First-principles data

titanium vanadium oxide TiVO3 in R3c, (10-10) in-plane biaxial strain of +2%, no out-of-plane cell relaxation | DFT-PBE | net magnetic moment μ 0.00 μB per atom
vanadium aluminum oxide VAl3O6 in Pc | PBE+U | net magnetic moment μ 0.20 μB per atom
CrNbN2 in R-3m | DFT (r2SCAN) (remark: doubtful: it relaxed to a cell whose proportions differ from the given one's by over 8%) | net magnetic moment μ 0.61 μB per atom
cobalt bromide CoBr2, sheet, +1.6% uniaxial strain along the shortest lattice vector | optB88-vdW | net magnetic moment μ 0.98 μB per atom
rubidium potassium cobalt oxide Rb4K2Co2O5 in C2/m | DFT (r2SCAN) | net magnetic moment μ 0.00 μB per atom
Co2Ni2Cu in R-3m, +3% biaxial strain in the (0001) plane | DFT-PBEsol | net magnetic moment μ 0.90 μB per atom
Mn3Co3Sn2 intermetallic in Amm2, -3% biaxial strain parallel to (001) | DFT (LDA) | net magnetic moment μ 1.06 μB per atom
FePt intermetallic in P-6m2 | rVV10 | net magnetic moment μ 1.56 μB per atom [experimental value: FePt (L1_0, P4/mmm): saturation moment per atom 1.7 μB (approximate value, magnetometry)]
Ti2Mo2CN3 in P3m1 | DFT-PBE (remark: doubtful) | net magnetic moment μ 0.15 μB per atom
titanium chromium cobalt antimonide TiCrCo2Sb2 in R3m | DFT-PBEsol | net magnetic moment μ 0.33 μB per atom
platinum nickel oxide PtNiO2 in R-3m | SCAN (remark: not the ground state) | net magnetic moment μ 0.27 μB per atom
strontium cobalt vanadium fluoride Sr2Co2VF12 in P-1 | DFT (r2SCAN) | net magnetic moment μ 0.29 μB per atom
CrPb intermetallic in P63/mmc | DFT (LDA) (remark: not the ground state) | net magnetic moment μ 1.75 μB per atom
Co5Pd3 intermetallic in Pm, +0.5% biaxial strain parallel to (100) | DFT-PBEsol | net magnetic moment μ 1.20 μB per atom
CoNi2Cu intermetallic in P-6m2, same cell size and shape as CoAg2Cu | DFT (r2SCAN) | net magnetic moment μ 0.90 μB per atom
NiO in P42/mmc, on the lattice of CuO | DFT (LDA) | net magnetic moment μ 0.00 μB per atom
Fe7Co4Ni3 intermetallic in Pm, +0.75% shear deformation between [001] and [010] | DFT-PBEsol | net magnetic moment μ 1.82 μB per atom
NiCO3 in R-3c, (0001)-layered antiferromagnetic order | DFT-PBE | net magnetic moment μ 0.00 μB per atom
MnCo in P4/mmm, on the lattice of MnPd | LAK (remark: doubtful: it relaxed to a cell whose proportions differ from the given one's by over 8%) | net magnetic moment μ 0.84 μB per atom
SrCr2As2O8 in P1 | PBE+U | net magnetic moment μ 0.61 μB per atom
titanium vanadium oxide TiV3O8 in P2/m | revPBE | net magnetic moment μ 0.25 μB per atom
MnFe3 intermetallic in P4/mmm | DFT-PBEsol | net magnetic moment μ 1.78 μB per atom
strontium nickel oxide SrNiO2 in Pnma | DFT-PBEsol | net magnetic moment μ 0.32 μB per atom
ScFe5 intermetallic in P6/mmm | DFT (LDA) | net magnetic moment μ 1.37 μB per atom